DFT results

We ran optB88-vdW//rev-vdW-DF2 on the reaction 5/3 Al(CH3CH(CH2)CH3)3(g) + Co(tmeda)Cl2(g) → CoAl(s) + 2/3 AlCl3(g) + tmeda(g) + 5 CH3C(CH2)CH3(g) + 5/2 H2(g) (tmeda: tetramethylethylenediamine) (remark: this method missed its lab check, putting depositions too far uphill) and found that its ΔEel for the reaction is 1.19 eV, its free energy of reaction, ΔGr, at 200 °C and a partial pressure of 1 bar for each gas is -4.12 eV, its free energy of reaction, ΔGr, at 300 °C and a partial pressure of 1 bar for each gas is -5.05 eV and its free energy of reaction, ΔGr, at 400 °C and a partial pressure of 1 bar for each gas is -5.99 eV. When the reaction O-SnCl3* + H2O → O-SnCl2(OH)* + HCl (co-reactant's ligand exchange; following O-H* + SnCl4 → O-SnCl3* + HCl; the grafted Sn is bonded to one O of the surface) on α-cristobalite SiO₂(101) with a single-silanol density of 4.9 nm⁻² (1.63 nm² surface cell) is calculated with RPBE//r²SCAN+rVV10 (remark: r2SCAN+rVV10 missed its lab check on barriers), the activation energy from the adsorbed state is 0.90 eV, the barrier height measured from the separated reactants is 0.25 eV, the reverse activation barrier Ea,r with respect to the adsorbed products is 0.19 eV and the overall energy barrier including desorption (largest rise from any state to a subsequent one) is 0.90 eV.